{"formula": "YTiO3Br", "sg": "C2/m", "xc": "DFT-HSE06", "calculated Eg (direct) [eV]": 4.35, "calculated electronic band gap Eg with SOC included [eV]": 4.20, "calculated minimum direct band gap with spin-orbit coupling [eV]": 4.20}
{"formula": "MoNi6Rh", "sg": "Fmmm", "xc": "DFT-r2SCAN", "plasma energy [eV]": 2.74, "root mean square (RMS) electron velocity on the Fermi surface [×10⁵ m/s]": 1.90, "bulk resistivity × electron mean free path [×10⁻¹⁶ Ω m²]": 14.5, "ωp,min [eV]": 2.60, "maximum Drude plasma frequency [eV]": 2.95, "product of resistivity and electron mean free path along the most favourable axis [×10⁻¹⁶ Ω m²]": 12.6}
{"formula": "Ta2Al5Ge5", "sg": "Cmcm", "xc": "DFT-r2SCAN", "CIELAB lightness L*": 78, "CIELAB a*": 0.00, "colour coordinate b*": -2, "C*ab": 2}
{"formula": "YZr3N4", "sg": "Pm-3m", "xc": "DFT-r2SCAN", "reflectivity for light of wavelength 450 nm [%]": 12, "reflectivity for light of wavelength 550 nm [%]": 90, "reflectivity for light of wavelength 633 nm [%]": 93, "reflectivity for light of wavelength 650 nm [%]": 94}
{"formula": "sodium biselenate (NaHSeO4)", "sg": "P21/c", "xc": "DFT-r2SCAN", "E above hull [meV per atom]": 0.0, "cohesive energy (E_coh) [eV per atom]": 3.62, "ρ_calc [g/cm3]": 3.07}
{"formula": "Mg2NiSn2", "sg": "C2/m", "xc": "DFT-r2SCAN", "mean Mg Bader volume [Å^3]": 7.3, "mean Ni Bader volume [Å^3]": 23.3, "mean Sn Bader volume [Å^3]": 32.6}
{"formula": "Mg3IrAl3Ge2", "sg": "P-62m", "case": "193Ir Mössbauer spectroscopy", "xc": "DFT-r2SCAN", "δ(Ir) relative to metallic Ir [mm/s]": 1.02}
{"formula": "BaLaMg2Ru", "sg": "P4/mmm", "xc": "DFT-r2SCAN", "zz component of the Ru electric-field-gradient tensor in its principal axis system [×10²¹ V/m²]": 17.3, "EFG asymmetry parameter η at the Ru site": 0.00, "magnitude of the Ru quadrupole coupling constant [MHz]": 192, "highest NQR transition frequency for Ru [MHz]": 57.7}
{"formula": "C12H9Cl5FeN3P3", "sg": "P21/m", "xc": "r2SCAN+SOC", "spin splitting of the valence band [meV]": 0.00, "valence-band spin-splitting strength αv [eV Å]": 0.00, "spin-splitting energy ΔE (CB) [meV]": 0.00, "SOC-induced spin-splitting parameter α (conduction band) [eV Å]": 0.00}
{"formula": "BaLaAg5Al5", "sg": "Pmmm", "xc": "DFT-r2SCAN", "bulk resistivity times mean free path along the axis where the product is largest [×10⁻¹⁶ Ω m²]": 17.5}
{"formula": "Fr3Al2H9", "sg": "P63/mmc", "xc": "DFT-r2SCAN", "Al–H nearest-neighbor distance [Å]": 1.69, "Fr–H nearest-neighbor distance [Å]": 3.08}
{"formula": "CsRbSiO3", "sg": "C2/m", "xc": "DFT-r2SCAN", "number of 5p electrons per cesium atom in filled states": 5.9, "centroid of the occupied Cs 5p PDOS (E_VBM = 0) [eV]": -7.00, "number of 4p electrons per rubidium atom in filled states": 6.0, "centroid of the occupied Rb 4p PDOS (E_VBM = 0) [eV]": -9.43, "number of 3p electrons per silicon atom in filled states": 1.0, "centroid of the occupied Si 3p PDOS (E_VBM = 0) [eV]": -3.51}